Ni2Si (dinickel silicide) [#62], interstitial Cl atom, HCl and H2 partial pressures of 1 bar each, compound formation neglected by PBEsol on rescaled r2SCAN geometries (remark: not checked against measurements; the small cell strains the interstitial, raising its energy) -> log10 of the chlorine solubility (atoms per host atom) at 100 °C -95.1, log10 of the chlorine solubility (atoms per host atom) at 400 °C -55.2, log10 of the chlorine solubility (atoms per host atom) at 800 °C -36.6
TaSi2 (tantalum disilicide) [#180], interstitial Cl atom, Cl2 partial pressure of 1 bar, provided no compound precipitates by r2SCAN+rVV10 on rescaled r2SCAN geometries (remark: not checked against measurements) -> log10 of the chlorine solubility (atoms per host atom) at 100 °C -93.4, log10 of the chlorine solubility (atoms per host atom) at 400 °C -53.8, log10 of the chlorine solubility (atoms per host atom) at 800 °C -35.4
Hf (hafnium) [#194], interstitial Cl atom, Cl2 partial pressure of 1 bar, provided no compound precipitates by r2SCAN (remark: not checked against measurements; beyond the dilute limit, so only a formal value) -> log10 of the chlorine solubility (atoms per host atom) at 100 °C 5.1, log10 of the chlorine solubility (atoms per host atom) at 400 °C 0.7, log10 of the chlorine solubility (atoms per host atom) at 800 °C -1.4